Compound & Symmetry & Case & Functional & Bulk modulus [GPa] \\
\hline
Ca3PBrCl2 & P4/mmm, #123 & - & PET-MAD-S 1.6+D3(BJ) (machine-learned potential) & 42 \\
SnZrCu4Te6 & Cm, #8 & - & MACE-MPA-0 (machine-learned potential) & 42 \\
Ag5LaS4 & C2/m, #12 & - & PET-OMAD-S (machine-learned potential) & 60 \\
Mg2SSe & I-42d & - & DFT (PBEsol) & 53 \\
HgCd2S2Se & Imm2, #44 & - & Stillinger-Weber (force field) & 59 \\
CuAgP2O4 & P1 & - & MACE-MPA-0 (machine-learned potential) & 44 \\
CuAg2FrTe2 & C2/m, #12 & at the lattice parameters of FrAg2CuSe2 & DFT (PBEsol) & 21 \\
SrPbZn2O2S2 & P3m1 & - & rev-vdW-DF2 & 69 \\
Cu3BrI2 & Imm2, #44 & - & DFT (PBEsol) & 50 \\
Ga6Co5Mn & Cmmm, #65 & - & PET-OMat-S (machine-learned potential) & 139 \\
AlZn2Cu5 & I4/mmm, #139 & - & MACE-MPA-0 (machine-learned potential) & 118 \\
SeO2 & P42/mnm & - & BEEF-vdW & 145 \\